Computed values

We ran r²SCAN+D3(BJ)-ATM on a monoclinic RuLa₂LiO₆(010) slab (space group P2₁/c) (film thickness 11.6 Å) (remark: not the ground state) and found that its electron affinity is 4.45 eV.
In experiments on ZnSe (F-43m), the electron affinity is 4.09 eV (300 K). We ran PBEsol on a 4H-ZnSe(101̄0) slab (space group P6₃mc) (film thickness 3.5 Å) and found that its electron affinity is 3.65 eV.
When an orthorhombic AlGaN₂(100) slab (space group Pmn2₁) (film thickness 9.4 Å) is calculated with PBE+D3, the electron affinity is 3.38 eV.
We ran PBE on a trigonal BeMgO₂(112̄0) slab (space group P3m1) (film thickness 4.5 Å) and found that its electron affinity is 2.13 eV.
When the (11-20) surface of hexagonal-diamond Ge (space group P63/mmc) (6.0 Å film, hydrogen-capped) is calculated with SCAN, the electron affinity is 2.91 eV.
We ran PBE on a hexagonal MgS(101̄0) slab (space group P6₃mc) (film thickness 3.5 Å) and found that its electron affinity is 3.58 eV.
We ran r²SCAN on a monoclinic Ag₃Na₂Cl₅(010) slab (space group C2/m) (film thickness 3.9 Å) and found that its electron affinity is 2.62 eV.
In the lab, Sb2Se3 (Pnma) shows an electron affinity of 4.15 eV. We ran PBE0@PBE on a two-dimensional (2D) nanosheet of orthorhombic Sb₂Se₃ (space group Pnma) (number of layers: 2) and found that its electron affinity is 3.77 eV.
We ran PBE+D3(BJ) on a hexagonal Ca₂Cl₃Br(112̄0) slab (space group P6̄m2) (film thickness 11.8 Å) and found that its electron affinity is 2.01 eV.
In experiments on SnS2 (P-3m1), the electron affinity is 4.16 eV (single crystal, 300 K, slight surface contamination, possible band bending, XPS and IPES). We ran r²SCAN+rVV10 on a sheet of 2H-SnS2 (space group P-3m1) (1 layer) and found that its electron affinity is 5.19 eV.
In experiments on Nb2O5 (phase not stated), the electron affinity is 4.33 eV. When the (010) surface of Nb2O5 (space group Pmmn) (19.3 Å film) is calculated with rSCAN, the electron affinity is 4.58 eV.
We ran PBE on a rhombohedral Zn₃GeO₄(112̄0) slab (space group R3m) (film thickness 5.1 Å) and found that its electron affinity is 4.36 eV.
When a rhombohedral Ga₂NP(112̄0) slab (space group R3m) (film thickness 7.1 Å) is calculated with optB88-vdW, the electron affinity is 4.64 eV.
When a thin (010)-oriented layer of CaF₂ (roughly 8 Å in thickness, outermost F sites occupied by Br) is calculated with r²SCAN+D3(BJ), the electron affinity is 3.45 eV.
We ran HSE06@PBE on a scheelite WCaO₄(001) slab (film thickness 11.5 Å) and found that its electron affinity is 3.04 eV.
We ran PBE on an alpha-PbO2-type GeO₂(100) slab (film thickness 6.6 Å) and found that its electron affinity is 6.48 eV.
We ran HSE06 on the (11-20) surface of CaGa2As2 (space group R-3m) (8.1 Å film) and found that its electron affinity is 3.19 eV.
We ran PBE on a trigonal Al₃In₃SbP₂As₃(101̄0) slab (space group P31m) (film thickness 12.4 Å) and found that its electron affinity is 3.81 eV.
When the (010) surface of Ge5S2Te3 (space group Cm) (4.0 Å film) is calculated with PBE, the electron affinity is 3.43 eV.
We ran LDA on a two-dimensional (2D) nanosheet of β-GaS (number of layers: 2) and found that its electron affinity is 4.26 eV.
When a monoclinic Ge₂STe(010) slab (space group Cm) (film thickness 6.0 Å) is calculated with LDA, the electron affinity is 4.36 eV.
When a monoclinic TiGe₂O₆(001) slab (space group C2) (film thickness 11.6 Å) is calculated with LDA, the electron affinity is 4.91 eV.
In the lab, BN (cubic, F-43m) shows an electron affinity of -0.3 eV. We ran LDA on a two-dimensional (2D) nanosheet of hexagonal BN (space group P6̄m2) (number of layers: 2) (remark: doubtful) and found that its electron affinity is 1.82 eV.
Experiment gives HfO2 (phase not stated) an electron affinity of 2.5 eV. When a t-HfO₂(100) slab (film thickness 3.5 Å) is calculated with PBE, the electron affinity is 1.93 eV.